tetragonal germanium(IV) oxide, aluminum on the germanium site complexed with silicon on the germanium site, charge 0, spin 1/2, about Cs symmetry, nucleus: Ge with 6 O at 1.83 to 2.02 Å, 2.02 Å from the atom with the most spin
functional: HSE06
remark: the isotropic part lacks core polarization
principal HFCC A(⁷³Ge), smallest in magnitude: 5.57 MHz
principal HFCC A(⁷³Ge), intermediate in magnitude: 5.86 MHz
⁷³Ge principal hyperfine coupling constant (largest in magnitude): 6.53 MHz

zinc-blende Si0.5Ge0.5, fluorine interstitial defect complexed with an oxygen interstitial defect, an ordered alloy, charge 0, spin 1/2, about Cs symmetry, nucleus: Ge with 4 Si at 2.40 Å, 3.83 Å from the atom with the most spin
functional: HSE06
remark: this charge is never the stable one; sensitive to the k-mesh; the isotropic part lacks core polarization
principal HFCC A(⁷³Ge), smallest in magnitude: -10.8 MHz
principal HFCC A(⁷³Ge), intermediate in magnitude: -11.2 MHz
⁷³Ge principal hyperfine coupling constant (largest in magnitude): -19.3 MHz